First-principles data

gaseous SbClBr, name: bromochloroantimony by binary-encounter-Bethe (BEB) theory on Hartree-Fock orbitals with an ωB97M-V threshold (remark: not checked against measurements) => total electron-impact ionization cross section at 70 eV 11.4 Å², total electron-impact ionization cross section at 100 eV 10.6 Å², total electron-impact ionization cross section at 200 eV 7.86 Å², total electron-impact ionization cross section at 500 eV 4.37 Å², total electron-impact ionization cross section at 1000 eV 2.58 Å²
free pair of neutral chromium and xenon atoms, lowest electronic state found, positive if the Xe end is positive by scalar-relativistic r2SCAN => dipole moment (0.3 Å apart) 2.05 D, dipole moment (0.35 Å apart) 0.52 D, dipole moment (0.4 Å apart) -0.89 D, dipole moment (0.45 Å apart) -2.15 D, dipole moment (0.5 Å apart) -1.95 D, dipole moment (0.6 Å apart) -2.25 D
gaseous IrCp(CO)(PH3), name: carbonyl(cyclopentadienyl)(phosphine)iridium by ωB97M-V//ωB97X-D3(BJ) (remark: the ion is at best metastable) => root-mean-square radius of the extra electron's orbital in the relaxed anion 2.4 Å
single Y atom on Se-deficient freestanding monolayer 1T-HfSe2, one Se atom removed from the top surface by rev-vdW-DF2 on r2SCAN+rVV10 geometries (remark: not checked against measurements; may not be converged; assumes that the spin changes freely) => barrier to pass through the sheet from where it lands (from above) 1.95 eV, barrier to pass through the sheet from where it lands (from below) 1.54 eV